crystal, symmetry, system, functional, remark, mh* (harmonic average over directions) [mₑ]
WMoSe2Te2, P-6m2, "+2.4% biaxial strain in the (0001) plane, other dimensions held", rev-vdW-DF2, doubtful: the gap is so narrow that the bands may be inverted, 0.607
GeSi₂N₄, P2₁/m, "(001) biaxial strain, ε∥ = +2%, ε⊥ = 0", vdW-DF, -, 1.116
GePSe₃, C2/m, -, rev-vdW-DF2, -, 0.420
CsSrCl3, P1, -, LDA, -, 2.076